DFT results

Calculations on rhombohedral Al4C3 (space group R-3m) with PW91 (remark: doubtful: it includes the strain energy of another functional's geometry) yield a formation energy of -0.2 eV per atom. Measurements on Al4C3 (R-3m) find a formation enthalpy of -215.8 kJ/mol (298 K).